Computed values

HSE06 with r2SCAN's spin-orbit shift predicts that a vertical Mo0.25W0.75Se2/ZrSSe heterostructure of monolayers has a calculated Eg(ZrSSe) of 1.38 eV and a calculated Eg(Mo0.25W0.75Se2) of 1.74 eV. r2SCAN+rVV10 gives R-3m aluminum carbide (0001) on a P63/mmc molybdenum diselenide (0001) substrate an interface separation energy of 0.582 J/m2, a shortest film–substrate distance of 2.83 Å and a dipole potential step across the interface of -0.233 eV. r2SCAN+rVV10 with HSE06 band edges predicts that P-3m1 HfS2(0001) on Pnma GeSe(100) has a valence band offset Ev(HfS2) − Ev(GeSe) of -1.43 eV and a conduction band offset Ec(HfS2) − Ec(GeSe) of -0.917 eV. HSE06+SOC predicts that the junction between indium phosphide and InAlP (In content 62.5%) on a (001) In0.8125Al0.1875P substrate has a conduction band offset Ec(In0.625Al0.375P) − Ec(InP) of 0.507 eV, a valence band offset Ev(InP) − Ev(In0.625Al0.375P) of 0.187 eV, a calculated Eg(InP) of 1.41 eV and a calculated Eg(In0.625Al0.375P) of 2.10 eV. r2SCAN+rVV10 gives Pmmn Cu3Sn (100) on a Fd-3m YRh2 (111) substrate an interface separation energy of 3.01 J/m2, a shortest film–substrate distance of 2.50 Å and a Φ(Cu3Sn) − Φ(YRh2) of 1.32 eV. r2SCAN+rVV10 gives Cm AlGa3N4 (010) [wurtzite (11-20)] on an I-42d magnesium germanium phosphide (100) substrate an interface separation energy of 1.28 J/m2, a shortest film–substrate distance of 1.78 Å and a dipole potential step across the interface of -0.325 eV. r2SCAN+rVV10 gives Cm InGa3N4 (010) [wurtzite (11-20)] on a Pna21 magnesium germanium nitride (010) substrate an interface separation energy of 4.11 J/m2, a shortest film–substrate distance of 1.86 Å and a dipole potential step across the interface of 0.492 eV. r2SCAN+rVV10 gives Fd-3m ZrW2(110) on P31c Si3N4(10-10) a shortest film–substrate distance of 1.96 Å and a dipole potential step across the interface of -0.414 eV.